DFT results

- ZnRu₃Zr₄ [Pmmm]: DFT-r2SCAN electric field gradient Vzz at Zn -1.99 ×10²¹ V/m², zinc electric field gradient (EFG) asymmetry parameter 0.15, magnitude of the Zn quadrupole coupling constant 5.87 MHz, frequency of the uppermost Zn NQR line 1.75 MHz
- LaAs₅ [P2₁/m]: DFT-r2SCAN electric field gradient Vzz at La -8.44 ×10²¹ V/m², lanthanum electric field gradient (EFG) asymmetry parameter 0.79, magnitude of the La quadrupole coupling constant 42.0 MHz, frequency of the uppermost La NQR line 8.41 MHz
- Co₄Y₅Si₁₀ [P4/mbm]: DFT-r2SCAN electric field gradient Vzz at Co 2.09 ×10²¹ V/m², cobalt electric field gradient (EFG) asymmetry parameter 0.09, magnitude of the Co quadrupole coupling constant 21.2 MHz, frequency of the uppermost Co NQR line 4.54 MHz
- K3NaCr2O8 [P-3m1]: DFT-r2SCAN electric field gradient Vzz at Na -0.61 ×10²¹ V/m², sodium electric field gradient (EFG) asymmetry parameter 0.00, magnitude of the Na quadrupole coupling constant 1.53 MHz, frequency of the uppermost Na NQR line 0.765 MHz, electric field gradient Vzz at Cr -1.68 ×10²¹ V/m², chromium electric field gradient (EFG) asymmetry parameter 0.00
- Mg₂₃La₆Ge [Fm-3m]: DFT-r2SCAN electric field gradient Vzz at La -0.82 ×10²¹ V/m², lanthanum electric field gradient (EFG) asymmetry parameter 0.00, magnitude of the La quadrupole coupling constant 4.09 MHz, frequency of the uppermost La NQR line 0.876 MHz, electric field gradient Vzz at Ge 0.00 ×10²¹ V/m²
- Al₃PtMg [Pnma]: DFT-r2SCAN electric field gradient Vzz at Mg 1.38 ×10²¹ V/m², magnesium electric field gradient (EFG) asymmetry parameter 0.01, magnitude of the Mg quadrupole coupling constant 6.62 MHz, frequency of the uppermost Mg NQR line 1.99 MHz
- PuSrTlCl₆ [P-31c]: r²SCAN+U electric field gradient Vzz at Tl 1.51 ×10²¹ V/m², thallium electric field gradient (EFG) asymmetry parameter 0.41, electric field gradient Vzz at Sr 2.43 ×10²¹ V/m², strontium electric field gradient (EFG) asymmetry parameter 0.10, magnitude of the Sr quadrupole coupling constant 17.9 MHz, frequency of the uppermost Sr NQR line 2.98 MHz
- Al₄FeSc [Pmma]: DFT-r2SCAN electric field gradient Vzz at Sc 3.00 ×10²¹ V/m², scandium electric field gradient (EFG) asymmetry parameter 0.85, magnitude of the Sc quadrupole coupling constant 16.0 MHz, frequency of the uppermost Sc NQR line 3.16 MHz, electric field gradient Vzz at Fe 0.22 ×10²¹ V/m², iron electric field gradient (EFG) asymmetry parameter 0.76
- ScMnLa₂S₆ [P2₁/c]: DFT-r2SCAN electric field gradient Vzz at La -6.47 ×10²¹ V/m², lanthanum electric field gradient (EFG) asymmetry parameter 0.45, magnitude of the La quadrupole coupling constant 32.2 MHz, frequency of the uppermost La NQR line 6.76 MHz, electric field gradient Vzz at Mn -2.03 ×10²¹ V/m², manganese electric field gradient (EFG) asymmetry parameter 0.90
- SnHgCu₂Te₂S₂ [C2]: r²SCAN+rVV10 electric field gradient Vzz at Te 37.3 ×10²¹ V/m², tellurium electric field gradient (EFG) asymmetry parameter 0.69, electric field gradient Vzz at S 8.64 ×10²¹ V/m², sulfur electric field gradient (EFG) asymmetry parameter 0.66, magnitude of the S quadrupole coupling constant 14.5 MHz, frequency of the uppermost S NQR line 7.76 MHz
- NiCdLi₂F₆ [R3]: r²SCAN+U electric field gradient Vzz at Cd 3.27 ×10²¹ V/m², cadmium electric field gradient (EFG) asymmetry parameter 0.00, electric field gradient Vzz at Ni 0.023 ×10²¹ V/m², nickel electric field gradient (EFG) asymmetry parameter 0.00, magnitude of the Ni quadrupole coupling constant 0.090 MHz, frequency of the uppermost Ni NQR line 0.045 MHz
- InNi₂Sc₄Si₄ [C2/m]: DFT-r2SCAN electric field gradient Vzz at Ni -1.14 ×10²¹ V/m², nickel electric field gradient (EFG) asymmetry parameter 0.92, magnitude of the Ni quadrupole coupling constant 4.46 MHz, frequency of the uppermost Ni NQR line 2.52 MHz, electric field gradient Vzz at In -4.01 ×10²¹ V/m², indium electric field gradient (EFG) asymmetry parameter 0.79
- CaRu2O6 [P-31m]: DFT-r2SCAN electric field gradient Vzz at Ca -0.199 ×10²¹ V/m², calcium electric field gradient (EFG) asymmetry parameter 0.00, magnitude of the Ca quadrupole coupling constant 0.197 MHz, frequency of the uppermost Ca NQR line 0.042 MHz, electric field gradient Vzz at Ru 4.28 ×10²¹ V/m², ruthenium electric field gradient (EFG) asymmetry parameter 0.00
- GaIn₂ [C2/m]: DFT-r2SCAN electric field gradient Vzz at In -2.18 ×10²¹ V/m², indium electric field gradient (EFG) asymmetry parameter 0.02, magnitude of the In quadrupole coupling constant 40.6 MHz, frequency of the uppermost In NQR line 6.77 MHz, electric field gradient Vzz at Ga -2.10 ×10²¹ V/m², gallium electric field gradient (EFG) asymmetry parameter 0.14
- Sc5Mg2Pd2In [P4/mbm]: DFT-r2SCAN electric field gradient Vzz at Mg 0.45 ×10²¹ V/m², magnesium electric field gradient (EFG) asymmetry parameter 0.77, magnitude of the Mg quadrupole coupling constant 2.19 MHz, frequency of the uppermost Mg NQR line 0.600 MHz, electric field gradient Vzz at Pd 9.34 ×10²¹ V/m², palladium electric field gradient (EFG) asymmetry parameter 0.07
- Pa₉LiO₂₀ [P-1]: DFT-r2SCAN electric field gradient Vzz at Li 0.02 ×10²¹ V/m²
- Ag4RhF7 [F-43m]: DFT-r2SCAN electric field gradient Vzz at Ag 3.75 ×10²¹ V/m², silver electric field gradient (EFG) asymmetry parameter 0.00, electric field gradient Vzz at Rh 0.00 ×10²¹ V/m²
- CrON [C2/m]: DFT-r2SCAN electric field gradient Vzz at Cr -3.08 ×10²¹ V/m², chromium electric field gradient (EFG) asymmetry parameter 0.29, magnitude of the Cr quadrupole coupling constant 11.2 MHz, frequency of the uppermost Cr NQR line 5.66 MHz, electric field gradient Vzz at O 2.83 ×10²¹ V/m², oxygen electric field gradient (EFG) asymmetry parameter 0.87
- ThCo2Sn2 [P4/nmm]: DFT-r2SCAN electric field gradient Vzz at Th 10.4 ×10²¹ V/m², thorium electric field gradient (EFG) asymmetry parameter 0.21, magnitude of the Th quadrupole coupling constant 779 MHz, frequency of the uppermost Th NQR line 232 MHz
- C20H18N2O6 [P-1]: r²SCAN+rVV10 electric field gradient Vzz at N -9.56 ×10²¹ V/m², nitrogen electric field gradient (EFG) asymmetry parameter 0.02, magnitude of the N quadrupole coupling constant 4.72 MHz, frequency of the uppermost N NQR line 3.56 MHz
- Bi₂CaO₅ [Cmcm]: DFT-r2SCAN electric field gradient Vzz at Ca 1.75 ×10²¹ V/m², calcium electric field gradient (EFG) asymmetry parameter 0.41, magnitude of the Ca quadrupole coupling constant 1.73 MHz, frequency of the uppermost Ca NQR line 0.363 MHz, electric field gradient Vzz at Bi -18.8 ×10²¹ V/m², bismuth electric field gradient (EFG) asymmetry parameter 0.47
- SrCe2PN5 [I4/mcm]: DFT-r2SCAN electric field gradient Vzz at Sr -5.22 ×10²¹ V/m², strontium electric field gradient (EFG) asymmetry parameter 0.00, magnitude of the Sr quadrupole coupling constant 38.5 MHz, frequency of the uppermost Sr NQR line 6.42 MHz, electric field gradient Vzz at P -1.55 ×10²¹ V/m², phosphorus electric field gradient (EFG) asymmetry parameter 0.00
- SnCoCeH₂ [P6₃/mmc]: DFT-r2SCAN electric field gradient Vzz at Co 0.33 ×10²¹ V/m², cobalt electric field gradient (EFG) asymmetry parameter 0.91, magnitude of the Co quadrupole coupling constant 3.37 MHz, frequency of the uppermost Co NQR line 0.658 MHz, electric field gradient Vzz at Sn 24.5 ×10²¹ V/m², tin electric field gradient (EFG) asymmetry parameter 0.01
- NbTaMgO₆ [P-31c]: DFT-r2SCAN electric field gradient Vzz at Mg 0.26 ×10²¹ V/m², magnesium electric field gradient (EFG) asymmetry parameter 0.00, magnitude of the Mg quadrupole coupling constant 1.23 MHz, frequency of the uppermost Mg NQR line 0.369 MHz, electric field gradient Vzz at Ta 14.4 ×10²¹ V/m², tantalum electric field gradient (EFG) asymmetry parameter 0.00